Simulation summary

We ran HSE on Mo6ZnSi [Pm-3] and found that its average DOS within approximately ±0.2 eV of the Fermi level is 0.347 states/eV per atom.

We ran SCAN+rVV10 on tetragonal Tl2MnCl5Br [I4mm, no. 107] (cell parameters taken from Cs2MnCl5Br) and found that its maximum site-projected spin moment is 2.971 μ_B.

When tetragonal AgNi2AlO4 [I-42m, no. 121] ((110) biaxial strain, ε = +1.2%) is calculated with GGA-PBEsol, the lowest q = 0 optical phonon frequency ν_opt (minus sign if imaginary) is 56.66 1/cm.

When cubic antiperovskite Ca3GeO (at a pressure of 2 GPa) is calculated with SOGGA11 (remark: doubtful), the lowest q = 0 optical phonon frequency ν_opt (minus sign if imaginary) is 113.7 1/cm.

We ran GGA-PBEsol on L1₂-ordered Pt3Ag (remark: doubtful) and found that its average electron speed at the Fermi level is 4.036 10⁵ m/s.

When monoclinic Al4SiGe3P4 [Cm, no. 8] is calculated with r²SCAN, the length of lattice vector a is 19.43 Å, the lattice constant b is 3.902 Å, the unit-cell parameter c is 6.751 Å, the density ρ is 3.121 g/cm3, the average nearest-neighbor distance is 2.375 Å and the angle between the a and c axes of the conventional cell is 96.64 deg.

We ran r²SCAN on cubic dicobalt silicide (Co2Si) [Fm-3m, no. 225] and found that its average DOS within approximately ±0.2 eV of the Fermi level is 1.251 states/eV per atom, its average electron speed at the Fermi level is 3.122 10⁵ m/s, its DOS spin polarization near EF is -57.11 % and its maximum site-projected spin moment is 0.466 μ_B.

When monoclinic CsSbO2 [C2/c, no. 15] is calculated with LDA, the calculated E_gap is 2.3 eV.

When tetragonal Mg2SeTe [I-42d, no. 122] ((100) biaxial strain, ε = -0.75%) is calculated with r²SCAN, the lowest q = 0 optical phonon frequency ν_opt (minus sign if imaginary) is 67.46 1/cm, the directionally averaged lattice thermal conductivity κL at 300 K is 10.83 W m⁻¹ K⁻¹, the basal-plane (⊥ c) lattice thermal conductivity at T = 300 K is 10.95 W m⁻¹ K⁻¹, the κph ∥ c at 300 K is 10.60 W m⁻¹ K⁻¹ and the directionally averaged lattice thermal conductivity at 300 K without isotope scattering is 11.37 W m⁻¹ K⁻¹.

When orthorhombic Sc3AlN4 [Cmmm, no. 65] ((001) biaxial strain, ε = -1.5%) is calculated with M05-2X, the calculated smallest direct gap is 4.041 eV.

When tetragonal Hf2CuH2 [I4/mmm, no. 139] is calculated with SevenNet-0 (machine-learned potential) (remark: doubtful: it relaxed to a cell whose proportions differ from the given one's by over 8%), the isotropic shear modulus μ (Hill approximation) is 20.82 GPa, the VRH Young's modulus is 58.99 GPa, the elastic modulus C11 is 160.1 GPa, the elastic modulus C12 is 119.2 GPa, the elastic modulus C13 is 111.7 GPa and the elastic modulus C33 is 112.0 GPa.

We ran mBEEF on tetragonal PtAg2In [I-4m2, no. 119] and found that its atomic volume is 17 Å³ per atom.